Simulation summary

r2SCAN+U run on NiIn₃O₆ in Ibca, #73 finished: net magnetic moment μ = 0.10 μ_B/atom
r2SCAN+U run on Li2CuVO4 in Pc finished: net magnetic moment μ = 0.00 μ_B/atom
r2SCAN+U run on BeTi₁₁O₂₀ in P1̄, #2 finished: net magnetic moment μ = 0.00 μ_B/atom
r²SCAN run on Fe₂AlSi₄ in Fmm2, #42 finished: net magnetic moment μ = 0.00 μ_B/atom
r2SCAN+U run on SrY₂NiO₅ in Pnma, #62 finished: net magnetic moment μ = 0.00 μ_B/atom
r2SCAN+U run on Fe₆InRh₅O₁₈ in P3, #143 finished: net magnetic moment μ = 0.00 μ_B/atom
r2SCAN+rVV10 run on Cu2HgRuSe4 in I-42m finished: net magnetic moment μ = 0.00 μ_B/atom
r2SCAN+U run on CuFeNbO₆ in Pmmm, #47 finished: net magnetic moment μ = 0.00 μ_B/atom